Formula; Symmetry; Case; Theory; Density of states within about 0.2 eV of the Fermi level [states/eV per atom]; Mean Fermi velocity [10⁵ m/s]; Energy relative to the unstrained cell [meV/atom]; Mean in-plane stress, positive in tension [GPa]
TaIr2Cu; I4/mmm, no. 139; (001) in-plane biaxial strain of +1.6%; r²SCAN+SOC; 0.469; 5.197; 4.707; 3.156